DFT results

IrNi3 (No. 12) by PBEsol+SOC → magnetic moment 0.41 μB per atom
TiCo (No. 221) by BEEF-vdW (remark: doubtful) → magnetic moment 0.44 μB per atom
MnRe2O8 (No. 164) by OFR2 (remark: not the ground state) → magnetic moment 0.45 μB per atom
Mn4Fe2Pd2CoNi3 (No. 107) by PBEsol → magnetic moment 2.04 μB per atom
MnFe2Pt2Ni5 (No. 123), +1% strain along the [100] axis, no transverse cell relaxation by PBEsol → magnetic moment 1.19 μB per atom
RbFeO6I (No. 149) by r²SCAN → magnetic moment 0.22 μB per atom
FeInO4 (No. 14) by HSE06 → magnetic moment 0.50 μB per atom
BaVMnP2 (No. 119) by LDA → magnetic moment 0.20 μB per atom
CrCoPt2 (No. 123), ε_biax = +1.5% in the (001) plane by PBEsol (remark: doubtful) → magnetic moment 0.28 μB per atom
FeCo2Ni (No. 123), keeping the WCo2Ni lattice by r²SCAN → magnetic moment 1.80 μB per atom
NbV2Se4Te2 (No. 156) by TM → magnetic moment 0.29 μB per atom
Fe4PtCo3 (No. 12) by r²SCAN → magnetic moment 2.09 μB per atom
Ir4NiCu5 (No. 156) by HISS → magnetic moment 0.24 μB per atom
Hf5Mn4Cu (No. 123) by SOGGA → magnetic moment 0.34 μB per atom
VSn2PtSe8 (No. 156), +1.6% [0001] uniaxial strain by HSEsol → magnetic moment 0.09 μB per atom
YFeSn (No. 129), keeping the YFeGe lattice by PBEsol → magnetic moment 0.16 μB per atom
BaRuSbO6 (No. 149) by MS2 → magnetic moment 0.33 μB per atom
Ti3VO8 (No. 71), ε_biax = -0.75% in the (100) plane by PBEsol → magnetic moment 0.08 μB per atom
Co2WAl2 (No. 139) by HSE06 → magnetic moment 0.80 μB per atom
Mn2Fe3Al (No. 123) by OFR2 → magnetic moment 0.86 μB per atom
BaAu2VSe4 (No. 23), ferromagnetic (110) sheets with alternating magnetization by PBEsol → magnetic moment 0.00 μB per atom
CsEuTe2 (No. 194), -2.4% [0001] uniaxial strain by PBEsol → magnetic moment 1.51 μB per atom
MgAu2CoC (P4/mmm), on the lattice of MgRh2CoC by MS2 → magnetic moment 0.28 μB per atom
FeCo2Pb (Fm-3m) by BEEF-vdW → magnetic moment 1.46 μB per atom